Computed values

hybrid DFT (HSE06) gives the CaNi₂SiAs(1 0 0) surface in I4mm (slab thickness = 7.9 Å) a calculated band gap Eg of 0.00 eV.

DFT (PBEsol) gives HfZr3Bi4 in Pmmn a near-Fermi-level density of states (DOS, window half-width ≈ 0.4 eV) of 0.601 states/eV per atom.

PET-OMat-S (machine-learned potential) predicts that the (110) surface of Nb2MnPd in P4/mmm (8.1 Å film) has a surface energy per unit area of 1.90 J/m².

GAM gives substitutional S on the O site (next to 1 Zn) in Sr₂CoZnO₂Se₂ in Cm (1 in every 8 substituted) a net spin magnetisation per cell of 0.001 μ_B and a largest local spin magnetic moment μ_spin of 2.252 μ_B.

DFT (r2SCAN) gives the ZrNb₂VN₄(1 0 0) surface in Imm2 (slab thickness = 4.5 Å) an average nearest-neighbor distance of 2.003 Å, a slab thickness d between the centres of the outermost atoms of 2.977 Å and a minimum interatomic distance of 1.934 Å.

HISS predicts that Ni₂AgSn₄ in R3̄m has a near-Fermi-level density of states (DOS, window half-width ≈ 0.4 eV) of 0.260 states/eV per atom.

DFT (LDA) predicts that the ordered Sn₀.₅Ge₀.₅O₂(1 0 0) surface in Pmmm (slab thickness = 7.6 Å) has a calculated lowest direct bandgap of 0.228 eV.

rev-vdW-DF2 predicts that a free-standing 2D crystal of HfTaNb₂S₈ in C2/m (2 ML) has a near-Fermi-level density of states (DOS, window half-width ≈ 0.2 eV) of 0.378 states/eV per atom.

r²SCAN+SOC gives MgYCu₄ in F4̄3m a calculated band gap Eg of 0.00 eV.

r²SCAN+SOC predicts that a neutral missing Mo atom (site 3 of 3) in WMo₅N₆ in R32 (48-atom cell, μi = μi(pure element)) has a formation energy of -1.23 eV.

HSEsol predicts that a neutral missing Se atom (5-fold site) in La₃Y₃ScSe₈ in R3̄m (calculated in a cell of 30 atoms) has a near-Fermi-level density of states (DOS, window half-width ≈ 0.4 eV) of 0.384 states/eV per atom.

DFT (LDA) predicts that SrIrCoO6 in P312 (remark: doubtful: it includes the strain energy of another functional's geometry) has a formation energy of -1.73 eV atom⁻¹.

hybrid DFT (HSE06) gives the neutral N interstitial in Sc₂Cu₂Bi in P4/mbm (30-atom cell, μi = μi(pure element)) (remark: doubtful: it includes the strain energy of another functional's geometry) a formation energy of -1.61 eV.

DFT (r2SCAN) predicts that Ti substituting for V in Mg3V2O8 in R-3m (1 in 4) has an a-axis length of 6.039 Å, a unit-cell parameter c of 13.67 Å, an average bond length at the dopant site (4 nearest neighbors) of 1.824 Å and a relative change in mean atomic volume of 1.154 %.

DFT (PBEsol) gives ordered CuAlSTe₀.₅Se₀.₅ in Pm an atomic volume of 20.9 Å^3/atom.

hybrid DFT (HSE06) gives the YNbSn(1 0 0) surface in P4/nmm (slab thickness = 4.2 Å) a calculated band gap Eg of 0.00 eV.

r²SCAN+SOC predicts that Ba₃Zr₂TaO₉ in P3̄m1 has a near-Fermi-level density of states (DOS, window half-width ≈ 0.4 eV) of 0.187 states/eV per atom.

DD-r²SCANH predicts that Cs2HgSnTe4 in I-42m has a calculated widest DOS gap near the Fermi level EF of 1.815 eV and a calculated ε(lowest unoccupied) − ε(highest occupied) of 1.815 eV.

DFT (r2SCAN) gives Sc₃In₂Te₆ in C2/m a formation energy of -1.08 eV atom⁻¹.

DFT (r2SCAN) gives MgZrPtAg in F-43m a formation energy of -0.61 eV atom⁻¹.

r²SCAN+rVV10 predicts that the CuGe₂P₃(0 1 0) surface in Imm2 (slab thickness = 11.3 Å) has a WF of 4.97 eV.

hybrid DFT (HSE06) gives V₆AlFeN₂ in Amm2 a near-Fermi-level density of states (DOS, window half-width ≈ 0.4 eV) of 0.520 states/eV per atom and an alloy formation enthalpy from the Cmcm parent compounds V₃FeN and V₃AlN of 11.41 meV per atom.

hybrid DFT (HSE06) gives the ordered Mg₀.₅Cd₀.₂₅Zn₀.₂₅Se(112̄0) surface in P3m1 (slab thickness = 10.4 Å) a surface energy per unit area of 0.35 J/m².

r²SCAN+rVV10 gives a neutral Se-on-Te antisite defect (site 3 of 3) in ordered W₀.₂₅Mo₀.₇₅Se₁.₂₅Te₀.₇₅ in Pm (calculated in a cell of 24 atoms) an average outward breathing displacement of the defect's nearest neighbours of -0.044 Å and a greatest distance moved by any host atom of 0.045 Å.